Computed values

formula & symmetry & functional & result \\
\hline
ScCrV$_{2}$O$_{6}$ & P1 & r²SCAN+U & centroid of the Sc-projected phonon DOS 282 1/cm; centroid of the Cr-projected phonon DOS 303 1/cm; centroid of the V-projected phonon DOS 290 1/cm; centroid of the O-projected phonon DOS 454 1/cm \\
AgZnCrF$_{6}$ & P-31c & r²SCAN+U & centroid of the Ag-projected phonon DOS 83 1/cm; centroid of the Zn-projected phonon DOS 184 1/cm; centroid of the Cr-projected phonon DOS 335 1/cm; centroid of the F-projected phonon DOS 300 1/cm \\
LaCu$_{2}$O$_{4}$ & C2/c & r²SCAN & centroid of the La-projected phonon DOS 137 1/cm; centroid of the Cu-projected phonon DOS 244 1/cm; centroid of the O-projected phonon DOS 413 1/cm \\
C$_{4}$H$_{4}$Li$_{2}$O$_{6}$ & Cc & r²SCAN+rVV10 & centroid of the Li-projected phonon DOS 409 1/cm; centroid of the H-projected phonon DOS 1716 1/cm; centroid of the C-projected phonon DOS 945 1/cm; centroid of the O-projected phonon DOS 506 1/cm \\
AgCrSnSe$_{4}$ & Imma & r²SCAN & arithmetic mean of the phonon frequencies 147 1/cm; Debye temperature from the mean lattice vibrational frequency 282 K; largest frequency gap in the phonon band structure 0 1/cm; zero-point energy 27.4 meV atom⁻¹; c$_{V}$(298 K) 0.280 J/(g K) \\
Cr$_{2}$F$_{5}$ & C2/c & r²SCAN+U & centroid of the Cr-projected phonon DOS 288 1/cm; centroid of the F-projected phonon DOS 310 1/cm \\
orthorhombic Bi$_{2}$Se$_{3}$ & Pnma & r²SCAN+rVV10 & centroid of the Bi-projected phonon DOS 72 1/cm; centroid of the Se-projected phonon DOS 126 1/cm \\
BaGd2O4 & Fd-3m & r²SCAN & centroid of the Ba-projected phonon DOS 109 1/cm; centroid of the Gd-projected phonon DOS 135 1/cm; centroid of the O-projected phonon DOS 353 1/cm \\
CsMgCl3 & P63/mmc & r²SCAN+rVV10 & centroid of the Cs-projected phonon DOS 53 1/cm; centroid of the Mg-projected phonon DOS 253 1/cm; centroid of the Cl-projected phonon DOS 161 1/cm \\
β-B$_{2}$O$_{3}$ & - & r²SCAN & centroid of the B-projected phonon DOS 854 1/cm; centroid of the O-projected phonon DOS 640 1/cm \\
BaHfGe2O7 & C2 & r²SCAN & centroid of the Ba-projected phonon DOS 116 1/cm; centroid of the Hf-projected phonon DOS 158 1/cm; centroid of the Ge-projected phonon DOS 303 1/cm; centroid of the O-projected phonon DOS 450 1/cm \\
K2SrNb6Cl18 & R-3 & r²SCAN & centroid of the K-projected phonon DOS 65 1/cm; centroid of the Sr-projected phonon DOS 108 1/cm; centroid of the Nb-projected phonon DOS 213 1/cm; centroid of the Cl-projected phonon DOS 192 1/cm \\
full-Heusler Fe$_{2}$NbAl & Fm-3m & r²SCAN & centroid of the Fe-projected phonon DOS 250 1/cm; centroid of the Nb-projected phonon DOS 217 1/cm; centroid of the Al-projected phonon DOS 334 1/cm \\
sulvanite-type Cu$_{3}$VTe$_{4}$ & - & r²SCAN+rVV10 & centroid of the Cu-projected phonon DOS 149 1/cm; centroid of the V-projected phonon DOS 261 1/cm; centroid of the Te-projected phonon DOS 122 1/cm \\
CaY$_{2}$Te$_{2}$Se$_{2}$ & P2/m & r²SCAN+rVV10 & centroid of the Ca-projected phonon DOS 167 1/cm; centroid of the Y-projected phonon DOS 138 1/cm; centroid of the Te-projected phonon DOS 100 1/cm; centroid of the Se-projected phonon DOS 133 1/cm \\
Al$_{4}$SbAs$_{3}$ & P-43m & r²SCAN+rVV10 & centroid of the Al-projected phonon DOS 296 1/cm; centroid of the Sb-projected phonon DOS 132 1/cm; centroid of the As-projected phonon DOS 171 1/cm \\
Ag$_{2}$B$_{2}$Se$_{3}$S & C2 & r²SCAN & centroid of the Ag-projected phonon DOS 76 1/cm; centroid of the B-projected phonon DOS 516 1/cm; centroid of the Se-projected phonon DOS 171 1/cm; centroid of the S-projected phonon DOS 296 1/cm \\
K4HgP2 & R-3m & r²SCAN+rVV10 & centroid of the K-projected phonon DOS 103 1/cm; centroid of the Hg-projected phonon DOS 69 1/cm; centroid of the P-projected phonon DOS 197 1/cm \\
BiMg$_{2}$O$_{2}$(PO$_{4}$) & Pnma & r²SCAN & centroid of the Bi-projected phonon DOS 117 1/cm; centroid of the Mg-projected phonon DOS 332 1/cm; centroid of the P-projected phonon DOS 643 1/cm; centroid of the O-projected phonon DOS 479 1/cm \\
BaP$_{4}$Te$_{2}$ & Pnma & r²SCAN+rVV10 & centroid of the Ba-projected phonon DOS 73 1/cm; centroid of the P-projected phonon DOS 301 1/cm; centroid of the Te-projected phonon DOS 87 1/cm \\
Cu$_{2}$AuInS$_{4}$ & I-42m & r²SCAN & centroid of the Cu-projected phonon DOS 136 1/cm; centroid of the Au-projected phonon DOS 52 1/cm; centroid of the In-projected phonon DOS 117 1/cm; centroid of the S-projected phonon DOS 256 1/cm \\
Sc$_{8}$N$_{5}$ & R-3m & r²SCAN & centroid of the Sc-projected phonon DOS 254 1/cm; centroid of the N-projected phonon DOS 458 1/cm \\
MnP-type FeAs & - & r²SCAN & arithmetic mean of the phonon frequencies 201 1/cm; Debye temperature from the mean lattice vibrational frequency 386 K; largest frequency gap in the phonon band structure 0 1/cm; zero-point energy 37.4 meV atom⁻¹; c$_{V}$(298 K) 0.351 J/(g K) \\
MnPdAsO$_{6}$ & C2/c & r²SCAN+U & centroid of the Mn-projected phonon DOS 240 1/cm; centroid of the Pd-projected phonon DOS 281 1/cm; centroid of the As-projected phonon DOS 296 1/cm; centroid of the O-projected phonon DOS 491 1/cm \\
RbMg(CO$_{3}$)F & P-62m & r²SCAN & centroid of the Rb-projected phonon DOS 86 1/cm; centroid of the Mg-projected phonon DOS 335 1/cm; centroid of the C-projected phonon DOS 1020 1/cm; centroid of the O-projected phonon DOS 491 1/cm; centroid of the F-projected phonon DOS 263 1/cm \\
Ti$_{2}$Pt$_{2}$AlSb & I-42d & r²SCAN & centroid of the Ti-projected phonon DOS 243 1/cm; centroid of the Pt-projected phonon DOS 122 1/cm; centroid of the Al-projected phonon DOS 288 1/cm; centroid of the Sb-projected phonon DOS 154 1/cm \\
MnScIrO$_{6}$ & P-31c & r²SCAN+U & centroid of the Mn-projected phonon DOS 262 1/cm; centroid of the Sc-projected phonon DOS 257 1/cm; centroid of the Ir-projected phonon DOS 190 1/cm; centroid of the O-projected phonon DOS 433 1/cm \\
NaSnN & P6$_{3}$mc & r²SCAN+rVV10 & centroid of the Na-projected phonon DOS 185 1/cm; centroid of the Sn-projected phonon DOS 147 1/cm; centroid of the N-projected phonon DOS 445 1/cm \\
Sr2Mn2OSe2F2 & I4/mmm & r²SCAN & centroid of the Sr-projected phonon DOS 127 1/cm; centroid of the Mn-projected phonon DOS 150 1/cm; centroid of the O-projected phonon DOS 339 1/cm; centroid of the Se-projected phonon DOS 126 1/cm; centroid of the F-projected phonon DOS 252 1/cm \\
Mg(VO)$_{2}$(PO$_{4}$)$_{2}$ & P2$_{1}$/c & r²SCAN+U & centroid of the Mg-projected phonon DOS 321 1/cm; centroid of the V-projected phonon DOS 348 1/cm; centroid of the P-projected phonon DOS 646 1/cm; centroid of the O-projected phonon DOS 510 1/cm \\
Hg(HF)$_{2}$(AsF$_{6}$)$_{2}$ & P-1 & r²SCAN+rVV10 & centroid of the Hg-projected phonon DOS 78 1/cm; centroid of the As-projected phonon DOS 344 1/cm; centroid of the H-projected phonon DOS 1512 1/cm; centroid of the F-projected phonon DOS 339 1/cm \\
Pd$_{13}$Te$_{3}$ & Fd-3m & r²SCAN & centroid of the Pd-projected phonon DOS 113 1/cm; centroid of the Te-projected phonon DOS 118 1/cm \\